First-principles data

- Ru(CH2CHCHCH2)(PhEt) adsorbed on Ru(0001) precovered with 3.8 NH per nm², 1.59 nm² cell, PhEt: ethylbenzene: rev-vdW-DF2 q_Bader(ads) -0.45 e, Δφ on adsorption -0.59 eV, ω_max of the adsorbate (harmonic) 3090 cm-1
- Si3H8 adsorbed on Ru/Si-terminated CsCl-type RuSi(110) precovered with 1.2 dmbd per nm², 1.7 nm² cell, dmbd: 2,3-dimethylbutadiene: rev-vdW-DF2 (remark: an adsorbate has partly split; it may split as it lands) q_Bader(ads) 0.43 e, Δφ on adsorption 0.03 eV, ω_max of the adsorbate (harmonic) 2101 cm-1
- CH2CHCC(ads) on Mo(110): rev-vdW-DF2 q_Bader(ads) -1.65 e, adsorption-induced work function change at a coverage of one adsorbate per 1.12 nm² -0.29 eV, ω_max of the adsorbate (harmonic) 3049 cm-1
- COOH adsorbed on Si-terminated NbSi2(10-12): rev-vdW-DF2 q_Bader(ads) -0.88 e, adsorption-induced work function change at a coverage of one adsorbate per 1.53 nm² -0.02 eV, ω_max of the adsorbate (harmonic) 3508 cm-1
- atomic H adsorbed on Ni/Si-terminated NiSi(111) precovered with 1.9 (Cp) per nm², 1.54 nm² cell: rev-vdW-DF2 q_Bader(ads) -0.64 e, Δφ on adsorption 0.14 eV, ω_max of the adsorbate (harmonic) 1991 cm-1
- EtSH adsorbed on bare wurtzite ZnO(10-10), coverage 0.75 per nm², intact: r2SCAN+rVV10 (remark: at best metastable, as a reacted form is lower in r2SCAN+rVV10) total Bader charge summed over the adsorbate atoms, net of nuclear charge 0.15 e, vacuum level shift ΔE_vac due to adsorption -0.78 eV
- SiH3(NMe2) adsorbed on diamond(100)-(2×1), with one H on each dimer atom, coverage 0.99 per nm², intact: r2SCAN+rVV10 total Bader charge summed over the adsorbate atoms, net of nuclear charge -0.01 e, vacuum level shift ΔE_vac due to adsorption -0.07 eV
- PH3 adsorbed on amorphous HfO2 with 6.7 F per nm², coverage 0.84 per nm², intact: r2SCAN+rVV10 (remark: one small patch, and a learned potential made the glass; the surface is metastable, as it has a lower form; a bond of the surface opens) total Bader charge summed over the adsorbate atoms, net of nuclear charge 0.13 e, vacuum level shift ΔE_vac due to adsorption -0.56 eV
- SiH3SiHSiH3 on Si-precovered (16.1 nm⁻²), Si-terminated CoSi2(111), 1.12 nm² cell: rev-vdW-DF2 q_Bader(ads) 0.11 e, Δφ on adsorption -0.28 eV, ω_max of the adsorbate (harmonic) 2157 cm-1
- atomic O adsorbed on fluorinated β-Ga2O3(010), with 2.9 terminal F and 8.7 bridging F per nm², coverage 0.73 per nm²: r2SCAN+rVV10 (remark: the surface is metastable, as it has a lower form; a bond of the surface opens) total Bader charge summed over the adsorbate atoms, net of nuclear charge -0.56 e, vacuum level shift ΔE_vac due to adsorption 0.53 eV, modulus of the adsorbate's Hirshfeld-projected spin magnetic moment 0.00 Bohr magnetons
- RhCl(CO)2 on O/Rh(111) at an O precoverage of 6.0 atoms/nm², 1.01 nm² cell: rev-vdW-DF2 q_Bader(ads) 0.21 e, Δφ on adsorption -0.48 eV, ω_max of the adsorbate (harmonic) 2069 cm-1
- atomic H adsorbed on Si-terminated tetragonal MoSi2(112) precovered with 9.7 N per nm², 1.24 nm² cell: rev-vdW-DF2 (remark: the surface itself rearranges; the layer rearranges into a lower form than its reference; may include a further rebuilding of the surface) q_Bader(ads) -0.63 e, Δφ on adsorption 0.00 eV, ω_max of the adsorbate (harmonic) 2121 cm-1
- Cu(111) with adsorbed PCl3 and no other surface species or termination layer, coverage 1.14 per nm², intact: r2SCAN+rVV10 (remark: at best metastable, as a reacted form is lower in r2SCAN+rVV10) total Bader charge summed over the adsorbate atoms, net of nuclear charge -0.09 e, ΔΦ -0.27 eV
- clean c-TaN(100) substrate, distorted, after NO adsorption, coverage 0.65 per nm², intact: r2SCAN+rVV10 (remark: the program warned about an electronic state; the thin slab distorts; the surface is metastable, as it has a lower form; a bond of the surface opens) total Bader charge summed over the adsorbate atoms, net of nuclear charge -1.32 e, ΔΦ 0.40 eV, modulus of the adsorbate's Hirshfeld-projected spin magnetic moment 0.00 Bohr magnetons
- CH on the Si-terminated (110) surface of Mo3Si: rev-vdW-DF2 q_Bader(ads) -1.19 e, adsorption-induced work function change at a coverage of one adsorbate per 1.35 nm² -0.04 eV, ω_max of the adsorbate (harmonic) 3043 cm-1
- pyrrole adsorbed on bare W(110), coverage 0.88 per nm², intact: r2SCAN+rVV10 total Bader charge summed over the adsorbate atoms, net of nuclear charge -1.10 e, ΔΦ -1.07 eV
- AlMe2(OiPr) adsorbed on amorphous Si3N4 with 4.3 NH2 and 4.3 NH per nm², coverage 0.86 per nm², intact: r2SCAN+rVV10 (remark: one small patch, and a learned potential made the glass; the surface is metastable, as it has a lower form) total Bader charge summed over the adsorbate atoms, net of nuclear charge 0.01 e, vacuum level shift ΔE_vac due to adsorption 0.70 eV
- CH3O on the Al-terminated (100) surface of RuAl: rev-vdW-DF2 q_Bader(ads) -0.95 e, adsorption-induced work function change at a coverage of one adsorbate per 1.07 nm² -0.12 eV, ω_max of the adsorbate (harmonic) 2993 cm-1
- O adatom on the Ir(111) surface with an initial O areal density of 7.4 nm⁻², 1.61 nm² cell: rev-vdW-DF2 q_Bader(ads) -0.74 e, Δφ on adsorption 0.06 eV, ω_max of the adsorbate (harmonic) 502 cm-1
- CH2C on the mixed hafnium/nitrogen-terminated HfN (100) surface: rev-vdW-DF2 (remark: the program warned about an electronic state) q_Bader(ads) -1.03 e, adsorption-induced work function change at a coverage of one adsorbate per 1.03 nm² 0.25 eV, ω_max of the adsorbate (harmonic) 2979 cm-1
- CO on hydroxylated monoclinic ZrO2(-111) with 4.5 bridging OH per nm², coverage 0.75 per nm², intact: r2SCAN+rVV10 total Bader charge summed over the adsorbate atoms, net of nuclear charge -0.01 e, vacuum level shift ΔE_vac due to adsorption -0.08 eV
- tricarbonyl(1,3-cyclohexadiene)ruthenium adsorbed on bare Co(0001), coverage 1.19 per nm², intact: r2SCAN+rVV10 total Bader charge summed over the adsorbate atoms, net of nuclear charge -1.63 e, ΔΦ -1.08 eV, modulus of the adsorbate's Hirshfeld-projected spin magnetic moment 0.40 Bohr magnetons
- Pt(CH2)(CH3)(cod) adsorbed on Si-terminated PtSi(011) (axes b < a < c), cod: 1,5-cyclooctadiene: rev-vdW-DF2 q_Bader(ads) -2.04 e, adsorption-induced work function change at a coverage of one adsorbate per 1.58 nm² -0.82 eV, ω_max of the adsorbate (harmonic) 3049 cm-1
- PH3 adsorbed on TiN(111) terminated by a NH monolayer that continues the N sublattice, coverage 1.08 per nm², intact: r2SCAN+rVV10 (remark: an idealized termination) total Bader charge summed over the adsorbate atoms, net of nuclear charge 0.00 e, ΔΦ 0.01 eV
- CH2NC on the Si-terminated IrSi(011) surface (axes b < a < c): rev-vdW-DF2 q_Bader(ads) -0.84 e, adsorption-induced work function change at a coverage of one adsorbate per 1.57 nm² -0.04 eV, ω_max of the adsorbate (harmonic) 3004 cm-1
- InMe3 adsorbed on Si0.5Ge0.5(100)-(2×1), with one Cl on each dimer atom, coverage 0.82 per nm², intact: r2SCAN+rVV10 (remark: partly dissociated, with a bond stretched by over 18%; one random arrangement of the alloy; at best metastable, as a reacted form is lower in r2SCAN+rVV10; a bond of the surface opens) total Bader charge summed over the adsorbate atoms, net of nuclear charge 0.42 e, vacuum level shift ΔE_vac due to adsorption -1.87 eV
- atomic N adsorbed on amorphous SiO2 with 4.1 Si-CH3 per nm², coverage 0.69 per nm²: r2SCAN+rVV10 (remark: one small patch, and a learned potential made the glass; at best metastable, as a reacted form is lower in r2SCAN+rVV10; a bond of the surface opens) total Bader charge summed over the adsorbate atoms, net of nuclear charge -0.68 e, vacuum level shift ΔE_vac due to adsorption 0.08 eV, modulus of the adsorbate's Hirshfeld-projected spin magnetic moment 0.66 Bohr magnetons
- CH2C(CH2)N(ads) on Al-terminated CuAl2(001), θ phase: rev-vdW-DF2 (remark: the surface itself rearranges) q_Bader(ads) -2.35 e, adsorption-induced work function change at a coverage of one adsorbate per 1.46 nm² -0.13 eV, ω_max of the adsorbate (harmonic) 3064 cm-1
- MoO2Cl2 at the mono-H-terminated Si(111) surface, one H per topmost Si, coverage 0.87 per nm², intact: r2SCAN+rVV10 (remark: at best metastable, as a reacted form is lower in r2SCAN+rVV10) total Bader charge summed over the adsorbate atoms, net of nuclear charge -0.03 e, vacuum level shift ΔE_vac due to adsorption 0.24 eV
- aniline adsorbed on chlorinated rutile TiO2(110), with 2.6 terminal Cl and 2.6 bridging Cl per nm², coverage 0.87 per nm², intact: r2SCAN+rVV10 total Bader charge summed over the adsorbate atoms, net of nuclear charge 0.14 e, vacuum level shift ΔE_vac due to adsorption -0.57 eV
- CH3 adsorbed on Al/Sc-terminated Al3Sc(111) precovered with 9.5 C per nm², 1.16 nm² cell: rev-vdW-DF2 (remark: the surface itself rearranges; the layer rearranges into a lower form than its reference; an adsorbed state may be short-lived; may include a further rebuilding of the surface) q_Bader(ads) -0.78 e, Δφ on adsorption -0.24 eV, ω_max of the adsorbate (harmonic) 2936 cm-1